First-principles data

* diffusion of the interstitial F along the Σ3 (111)[1-10] symmetric tilt grain boundary in CsCl-type IrAl: PBEsol (remark: not checked against measurements; some host atoms leave their sites in the lowest form) E_segr vs the same defect in bulk IrAl (<0 = bound) -3.47 eV
* diffusion of the Al vacancy along the coincidence interface of IrAl(110) with O-terminated α-quartz SiO2(0001), matched at 10:6 surface cells, rotated by 0°, SiO2 strained by 1.4% and -0.6%: PBEsol (remark: the same calculation in r2SCAN missed its lab check; an idealized interface) E_segr vs the same defect in bulk IrAl (<0 = bound) 1.51 eV